First-principles data

Task: estimate the DFT (r2SCAN) result for O at the Σ7 (321)[-111] symmetric tilt grain boundary in fcc Rh (interstitial, 1.23 solute atoms per nm²).
Answer: shortest O-Rh contact 2.03 Å, q$_{Bader}$(O solute) -0.90 e and expansion normal to the boundary relative to the clean boundary 0.06 Å